GGA-PBE run on I (space group P41212) finished: formation energy from the elements = 0.00 eV atom⁻¹
r2SCAN+U run on neodymium manganese tungsten oxide (NdMnWO6) (space group P21) finished: formation energy from the elements = -2.64 eV atom⁻¹
r²SCAN run on neptunium boride (NpB12) (space group Fm-3m) finished: formation energy from the elements = -0.26 eV atom⁻¹
GGA-PBE run on CsCl-type NiTi finished: formation energy from the elements = -0.36 eV atom⁻¹ [observed: formation enthalpy = -15.9 kcal/mol (CsCl type, 298 K)]
r²SCAN run on RbOCN (space group R3m) finished: formation energy from the elements = -1.06 eV atom⁻¹
HSE run on PtTiO4 (space group Imma) finished: formation energy from the elements = -1.68 eV atom⁻¹
r2SCAN+rVV10 run on K2Ba2V3F12 (space group P3) finished: formation energy from the elements = -3.43 eV atom⁻¹
r2SCAN+D4 run on SbNS2F6 (space group C2/m) finished: formation energy from the elements = -1.65 eV atom⁻¹
r2SCAN+U run on copper chromium oxide (CuCrO4) (space group P4/nmm) finished: formation energy from the elements = -1.30 eV atom⁻¹
r2SCAN+rVV10 run on P2O5 (space group Fdd2) finished: formation energy from the elements = -2.15 eV atom⁻¹ [observed: formation enthalpy = -3096 kJ/mol for P4O10, or -2.292 eV/atom (orthorhombic, 298 K)]
r2SCAN+rVV10 run on MoO3H3 (space group P-6) finished: formation energy from the elements = -1.24 eV atom⁻¹
r2SCAN+rVV10 run on U2Cu2As3O (space group P4/nmm) finished: formation energy from the elements = -1.24 eV atom⁻¹